r2SCAN meta-GGA gives ZnGa (space group I41md) a volumetric mass density of 6.82 g cm⁻³, an energy relative to competing phases of 66 meV per atom, an atomisation energy per atom of 2.09 eV per atom and a N(EF) of 0.24 per eV per atom.
r2SCAN+rVV10 predicts that Si3C (space group No. 115) has a volume of 14.6 Å³/atom.
r2SCAN meta-GGA predicts that Ba3BiN6 (space group Pm-3) has a degree of current spin polarization (negative when minority-spin dominated) of 0.00 %, a minimum directional plasma frequency of 0.89 eV, a highest Drude plasma frequency along any direction of 0.89 eV, an electron mean free path–resistivity product λρ_0 of 89.4 10⁻¹⁶ Ω m², a ρλ along the best axis of 89.4 10⁻¹⁶ Ω m² and a ρλ along the worst axis of 89.4 10⁻¹⁶ Ω m².
r2SCAN meta-GGA gives Sm6CrO12 (space group No. 148) a volume of 14.2 Å³/atom.
r2SCAN meta-GGA gives actinium oxide (Ac2O3) (space group No. 164) an E_f of -3.61 eV per atom.
r2SCAN with the gap of HSE06, with independent particles gives CaDyTiTaO4N2 (space group No. 7) a film extinction coefficient at 193 nm of 1.17 and a refractive index n of the film at 193 nm of 2.27.
r2SCAN meta-GGA gives a (111) slab of dichromium carbide (Cr2C) (space group No. 60) a surface formation energy of 2.31 J m⁻².
HSE06, with r2SCAN's spin-orbit correction predicts that ZrMo2O8 (space group C2/c) has a theoretical bandgap of the photodiode absorber of 4.40 eV.
HSE06 hybrid DFT predicts that Tl2GaGe2Si2BO12 (space group I-4) has a theoretical smallest valence-to-conduction band separation at the same k-point of 5.41 eV.
r2SCAN meta-GGA gives MgBe3Se4 (space group No. 121) a bulk modulus B of 70 GPa.
r2SCAN+rVV10 gives HfTeSe (space group No. 186) a bulk modulus B of 30 GPa.
r2SCAN+U predicts that BaPb2Co3Ge3O12 (space group No. 173) has a volumetric mass density of 5.76 g cm⁻³.